Calculated properties

## Na2AlScTeSe3 [C2/m]
vdW-DF2 results
electron effective mass: 0.38 electron masses

## Ba3La3YO9 [R3]
mBEEF results
electron effective mass: 0.73 electron masses